Calculated properties

- Sc4Co2Sn5 (C2/m), on the lattice of Y4Co2Sn5: HSE06 hybrid DFT calculated E_gap 0.00 eV
- CsRb2MnO4 (I-42m), at 1.5 GPa: AM05 max. atomic spin moment m_s 1.534 μ_B